Formula  System  Functional  Remark  ¹⁷O C_Q [MHz]  Voronoi spin population of the atom [electrons]
β-gallium sesquioxide  tin–carbon complex (Sn_Ga–C_O), charge 0, spin 1/2, on the Ga site with 6 O at a mean 2.00 Å and the O site with 3 Ga at a mean 1.87 Å, about Cs symmetry, nucleus: O with 3 Ga at 1.86 to 1.95 Å, 2.99 Å from the atom with the most spin, mean of 2 alike  r2SCAN on HSE06 geometries  this charge is never the stable one  4.82  0.013